Simulation summary

an isolated pair of neutral Zr and Cs atoms, lowest electronic state found, head-on collision, by centre-of-mass energy
functional: scalar-relativistic Hartree-Fock
remark: not checked against measurements
minimum internuclear distance at a collision energy of 1 eV: 2.773 angstrom
minimum internuclear distance at a collision energy of 3 eV: 2.363 angstrom
minimum internuclear distance at a collision energy of 10 eV: 1.980 angstrom
minimum internuclear distance at a collision energy of 30 eV: 1.645 angstrom
minimum internuclear distance at a collision energy of 100 eV: 1.294 angstrom
minimum internuclear distance at a collision energy of 300 eV: 0.988 angstrom